Simulation summary

Formula	Space group	System	Method	Remark	Result
AgZn2GaO4	I-42m, tetragonal	-	HISS	-	calculated bandgap energy 2.56 eV
Co2ZnGe	Cmmm	-	PBEsol+DMFT	-	calculated bandgap energy 0.00 eV
AgNiIn3	P3m1, trigonal	-	DFT-r2SCAN	-	crystallographic density Dx 8.555 g cm⁻³; nearest-neighbor distance averaged over all atoms 2.702 angstrom; lattice parameter a 4.576 angstrom; length of lattice vector c 5.469 angstrom; Ag-site bond length averaged over the 11 nearest neighbours 2.911 angstrom
PtTeO4	I-4, tetragonal	-	PET-MAD-S 1.6 (machine-learned potential)	-	Voigt–Reuss–Hill shear modulus 20.34 GPa; Hill Young's modulus EH 50.99 GPa; stiffness matrix element C11 138.1 GPa; stiffness matrix element C12 -14.83 GPa; stiffness matrix element C13 31.64 GPa; stiffness matrix element C33 25.92 GPa
Ta2Nb2C3	R3m, rhombohedral	-	DFT-r2SCAN	doubtful	phonon resistivity ρph perpendicular to c at T = 300 K 71.09 uOhm cm; phonon-limited electrical resistivity ρc at 300 K 92.62 uOhm cm; e-ph coupling constant 0.416; electron mean free path at 300 K 5.782 nm
ordered Mg0.25Hg0.125Zn0.625Se	P3m1, trigonal	-	DFT-PBEsol	-	lowest ω_opt(Γ) (< 0 if imaginary) 16.01 cm^-1
Cs2PbI4	C2/m, monoclinic	-	DFT-HSE06	-	calculated bandgap energy 3.20 eV
Mg3Cd2ZnTe6	P-4m2, tetragonal	-	rev-vdW-DF2	-	reciprocal of the direction-averaged inverse hole effective mass 0.222 m0
tetragonal SiS2	I-42d, tetragonal	(001) biaxial strain, ε = +1.6%	DFT (LDA)	-	E_strain 0.617 meV atom⁻¹; avg. in-plane stress (+ = tension) 0.295 GPa
Mg2ZnO3	I4/mmm, tetragonal	ε_[001] = +0.8%, uniaxial	HSEsol	-	calculated lowest direct bandgap 5.045 eV
Ga5N2Sb3	R3m, rhombohedral	-	DFT-HSE06	-	density of states N(E) averaged over approximately EF ± 0.2 eV 0.142 states/eV per atom
Sn2Se2S	Pm, monoclinic	-	rVV10	-	density of states N(E) averaged over approximately EF ± 0.4 eV 0.466 states/eV per atom; maximum zone-centre phonon frequency ω_max of the modelled cell 231.7 cm^-1; enthalpy of mixing ΔH_mix from the R-3m end members Sn2Se3 and Sn2S3 3.711 meV atom⁻¹